GGA-PBEsol predicts that cerium-doped tetragonal-phase ZrO2 (P42/nmc), doping level 6.25% of cation sites (clamped to the polar phase's (111) plane at +2% biaxial strain, in its own lowest orientation, one quasi-random Zr30Ce2O64 cell) (remark: the same calculation in r2SCAN+rVV10 missed its lab check; the tetragonal cell is distorted, and is tetragonal only on average; linear only in small fields) has a mean static permittivity (at fixed strain) of 54.0, a static permittivity normal to the film (at fixed strain, with its fourfold axis at about 55° to the film's normal) of 40.2, a lowest principal static permittivity (at fixed strain) of 22.0, a middle principal static permittivity (at fixed strain) of 47.3 and a highest principal static permittivity (at fixed strain) of 92.7. r2SCAN-D4//ωB97X-D3(BJ) predicts that gaseous GaH3(PMe3) (name: trihydrido(trimethylphosphine)gallium) (remark: not checked against measurements; the ion is at best metastable; a dipole-bound anion wouldn't show in this basis) has an adiabatic electron affinity (the anion is in loosely held pieces) of -0.39 eV. HSE06 on r2SCAN+rVV10 geometries gives sphalerite-structure GaN:(Zn,Mo) with 12.5 at.% Zn and 4.17 at.% Mo relative to all cations (stress-free, one quasi-random Ga40Zn6Mo2N48 cell) (remark: not checked against measurements) an energy relative to the wurtzite phase of 10.0 meV per formula unit. HSE06-D3(BJ)//r2SCAN+rVV10 with a CCSD(T) cluster correction gives the etch step (*Si)2Si(OH)2 + H2O(g) + H2O(g) → (*Si)Si(OH)3 + *SiH + H2O(g) (H2O breaking the Si-Si back bond, with a second H2O as the proton's relay; once the site has reacted with 1 H2O) on Si(111), with one H on each top Si atom (1.15 nm² cell) (remark: r2SCAN+rVV10 missed its lab check on barriers; a higher saddle may lie on the way; other bonds change too) an activation barrier (from an intermediate) of 1.95 eV, a transition-state energy (relative to the separated reactants) of 0.72 eV and a reverse barrier (from an intermediate) of 1.77 eV. HSE06 on r2SCAN geometries predicts that an O atom (bonded to 1 In and 2 Ga; 3.91 Å from the defect) at an O vacancy holding two H (charge 0; as two H on metals; the missing O was bonded to 2 In, 1 Ga and 1 Zn; nearest metals Ga at 1.8 Å, In at 2.2 Å, In at 2.3 Å, Zn at 2.3 Å and In at 3.6 Å) in melt-quenched amorphous InGaZnO4 (quench rate 270 K/ps) (remark: such values missed their lab check; a learned potential made the glass) has a quadrupole coupling C_Q of ¹⁷O of 6.53 MHz. optB88-vdW//rev-vdW-DF2 gives the reaction Rh(Me-amd)(CO)2* → Rh(CO)2* + Me-amd* on Si-terminated MnP-type RhSi(011) (axes b < a < c) (Me-amd: N,N'-dimethylacetamidinate) (remark: the same calculation in rev-vdW-DF2 missed its lab check; no saddle, as the path falls straight to the products; the top lies below the separated reactants or products) an energy of the proposed path's top above the adsorbed reactant of -0.02 eV and an energy of the proposed path's top relative to the gas-phase reactant of -3.63 eV. r2SCAN on r2SCAN+rVV10 geometries gives an O atom (in C9H21O6Ti; bonded to H and O; donating an H bond to O) of the adsorbed product of the step O-Ti(OiPr)3* + O3 → O-Ti(OiPr)2(OCMe2-OOOH)* (earlier: Ti(OiPr)4 binds at O-H and loses OiPr as iPrOH) on (001)-oriented anatase TiO2 after surface hydroxylation (4.7 × 10¹⁴ terminal OH groups/cm²) (coverage 0.78 per nm²) (remark: the real surface's full reconstruction is left out; the product may have lower forms) a Bader charge of O (ground state) of -0.58 e. transition-state theory on r2SCAN+rVV10 gives the reaction BuCHCH2 → C6H11* + H* (by C-H scission; BuCHCH2 = 1-hexene) on bare Mo(110) surface (1.12 nm² cell, gas at 10 Pa) (remark: this method missed its lab check on sticking probabilities) a Arrhenius activation energy of the reaction from the adsorbed state (250 °C) of 0.34 eV, a log10 of the prefactor of the reaction from the adsorbed state in s⁻¹ (250 °C) of 13.1, a log10 of the rate constant of the reaction from the adsorbed state in s⁻¹ (250 °C) of 9.8, a log10 of the reverse rate constant in s⁻¹ (250 °C) of 3.0 and a log10 of the reaction probability per collision (250 °C) of 0.0.